* tetragonal copper dialuminide (I4/mcm), point defect La(Cu): RPBE on r2SCAN geometries (remark: not checked against measurements; the whole cell distorts, so it may depend on the cell's size) dissolution energy of La with elemental bulk La and Cu as reference states 2.61 eV
* Si vacancy near the SiO₂/4H-SiC(11̄00) interface, 1.0 Å into the 4H-SiC from interface 1, at a site bonded to 3 C + 1 O: DFT-r2SCAN (remark: one site in one model; shallow levels aren't counted; the defect moves or rebonds away from this site; includes a wider rearrangement of the stack) stable charge state in the p-type limit (E_F at the top of the 4H-SiC valence band) 2 e, lowest-formation-energy charge state at the 4H-SiC conduction band minimum -1 e